Relaxed structures from a DFT study of the aqueous half-reaction [TiCl4(H2O)2] + e⁻ ⇌ [TiCl4(H2O)2]⁻

They can include metastable forms and fragments. Learned potentials proposed many of the starting structures.

A dissolved species (4 Cl, 4 H, 2 O and 1 Ti atoms, charge -1, doublet), relaxed in B3LYP-D4 in a continuum of water:
11
pbc="F F F"
Ti 0.192 0.776 -0.008
Cl 1.59 -0.003 1.832
Cl -1.006 2.429 1.228
Cl -1.356 0.66 -1.89
Cl 1.719 2.318 -0.938
O -1.16 -0.769 0.781
O 1.121 -0.898 -1.041
H -1.162 -0.883 1.745
H -2.089 -0.692 0.508
H 1.555 -1.578 -0.5
H 0.596 -1.361 -1.715

A dissolved species (4 Cl, 2 H, 1 O and 1 Ti atoms, charge -1, doublet), relaxed in B3LYP-D4 in a continuum of water:
8
pbc="F F F"
Ti 0.401 0.337 0.489
Cl 1.613 1.526 2.169
Cl 2.244 0.076 -0.926
Cl -0.059 -1.527 1.837
Cl -1.222 1.978 0.256
O -0.672 -0.809 -1.053
H -0.754 -0.423 -1.94
H -1.552 -1.158 -0.832

A dissolved species (4 Cl, 4 H, 2 O and 1 Ti atoms, charge -1, doublet), relaxed in B3LYP-D4 in a continuum of water:
11
pbc="F F F"
Ti 0.053 0.875 -0.128
Cl 0.12 2.22 -2.081
Cl -2.368 0.565 -0.043
Cl 2.423 0.289 -0.072
Cl 0.171 2.724 1.36
O -0.02 -0.522 1.554
O -0.062 -0.94 -1.341
H 0.718 -1.147 1.647
H -0.877 -1.466 -1.276
H -0.839 -1.034 1.665
H 0.681 -1.563 -1.284

A dissolved species (4 Cl, 2 H, 1 O and 1 Ti atoms, charge -1, doublet), relaxed in B3LYP-D4 in a continuum of water:
8
pbc="F F F"
Ti 0.388 0.354 0.488
Cl -1.391 1.884 0.354
Cl 1.526 1.48 2.262
Cl 0.034 -1.582 1.719
Cl 2.097 0.693 -1.065
O -0.671 -0.628 -1.171
H -0.348 -1.487 -1.488
H -1.636 -0.714 -1.098

A dissolved species (4 Cl, 4 H, 2 O and 1 Ti atoms, charge -1, doublet), relaxed in B3LYP-D4 in a continuum of water:
11
pbc="F F F"
Ti -0.631 -0.493 -0.038
Cl -1.302 1.217 -1.643
Cl 0.79 -1.706 1.531
Cl -2.528 -0.288 1.395
Cl -1.477 -2.369 -1.202
O 0.282 1.241 0.953
O 1.195 -0.473 -1.215
H -0.187 2.086 0.854
H 0.48 1.141 1.899
H 2.027 -0.653 -0.746
H 1.352 0.297 -1.787

A dissolved species (4 Cl, 2 H, 1 O and 1 Ti atoms, charge -1, doublet), relaxed in B3LYP-D4 in a continuum of water:
8
pbc="F F F"
Ti -0.692 -0.182 -0.042
Cl -3.02 -0.716 -0.026
Cl -0.144 -1.776 -1.661
Cl -0.971 1.994 -0.874
Cl -0.434 -0.479 2.244
O 1.448 0.328 -0.115
H 1.723 1.167 0.29
H 2.09 -0.336 0.184

A dissolved species (4 Cl, 4 H, 2 O and 1 Ti atoms, charge -1, doublet), relaxed in B3LYP-D4 in a continuum of water:
11
pbc="F F F"
Ti 0.883 -0.008 0.068
Cl 0.304 -1.973 1.4
Cl 2.6 -1.02 -1.224
Cl 0.567 1.958 -1.343
Cl 2.386 0.972 1.621
O -0.824 0.854 1.127
O -0.654 -0.835 -1.25
H -1.231 -1.517 -0.868
H -1.463 0.246 1.533
H -1.337 1.532 0.657
H -1.23 -0.21 -1.72

A dissolved species with 12 outer waters (4 Cl, 28 H, 14 O and 1 Ti atoms, charge -1, doublet), relaxed in B3LYP-D4 in a continuum of water:
47
pbc="F F F"
Ti 1.38 0.996 -0.566
Cl 3.007 0.992 1.275
Cl 0.548 3.244 0.101
Cl -0.431 0.777 -2.252
Cl 2.92 1.828 -2.178
O 0.062 0.167 0.767
O 1.958 -1.007 -1.003
H 0.175 0.141 1.762
H -0.881 -0.051 0.543
H 2.292 -1.524 -0.23
H 1.255 -1.573 -1.423
O -2.648 3.119 3.24
H -2.998 4.022 3.285
H -2.696 2.872 2.284
O 2.709 -2.132 1.369
H 2.981 -1.228 1.639
H 3.491 -2.692 1.495
O 0.099 2.855 3.324
H -0.874 3.021 3.353
H 0.34 3.003 2.387
O -2.524 2.371 0.595
H -2.572 1.397 0.543
H -1.589 2.586 0.384
O -4.009 3.307 -1.577
H -3.506 2.972 -0.799
H -4.921 3.025 -1.417
O 1.447 -2.895 -4.406
H 2.172 -3.512 -4.225
H 1.873 -2.005 -4.458
O -1.509 -3.019 0.145
H -0.948 -2.945 -0.655
H -0.887 -2.945 0.908
O 2.466 -0.345 -4.598
H 2.551 0.23 -3.81
H 3.337 -0.308 -5.021
O -0.031 -2.377 -2.188
H -0.433 -1.518 -2.429
H 0.444 -2.673 -3.007
O 0.165 -2.759 2.353
H 1.078 -2.584 2.033
H -0.087 -1.932 2.798
O 0.291 0.163 3.394
H 0.226 1.155 3.475
H 1.208 -0.043 3.634
O -2.434 -0.472 0.005
H -2.268 -0.26 -0.931
H -2.229 -1.444 0.081

A dissolved species with 12 outer waters (4 Cl, 28 H, 14 O and 1 Ti atoms, charge -1, doublet), relaxed in B3LYP-D4 in a continuum of water:
47
pbc="F F F"
Ti 1.84 1.733 -1.146
Cl 3.248 2 0.834
Cl 0.421 3.686 -0.574
Cl 0.326 0.869 -2.916
Cl 3.165 3.022 -2.61
O 0.641 0.56 0.125
O 2.952 -0.023 -1.524
H 0.674 0.652 1.122
H -0.286 0.395 -0.105
H 3.211 -0.593 -0.73
H 2.589 -0.624 -2.194
O -2.965 1.17 0.628
H -2.772 1.554 -0.258
H -2.641 0.239 0.582
O 1.206 -2.852 0.692
H 0.663 -2.525 1.442
H 0.709 -2.579 -0.111
O -1.263 2.738 2.085
H -1.913 2.161 1.603
H -0.731 3.132 1.365
O 0.48 0.829 2.75
H -0.165 1.586 2.657
H 1.278 1.193 3.165
O -2.088 -1.457 0.542
H -1.437 -1.597 -0.187
H -1.571 -1.606 1.366
O 3.506 -1.449 0.597
H 2.66 -1.969 0.696
H 3.476 -0.774 1.295
O -2.269 2.421 -1.771
H -1.574 3 -1.393
H -1.736 1.782 -2.282
O -0.393 -1.751 2.706
H -0.61 -2.141 3.566
H -0.077 -0.833 2.885
O -0.315 -2.013 -1.504
H -0.918 -2.589 -2.036
H -0.138 -1.213 -2.034
O -3.694 -3.491 -0.352
H -4.593 -3.153 -0.479
H -3.192 -2.745 0.063
O 4.108 5.005 -0.08
H 3.881 4.767 -0.995
H 3.883 4.188 0.405
O -2.153 -3.703 -2.627
H -2.791 -3.651 -1.872
H -2.635 -3.348 -3.39
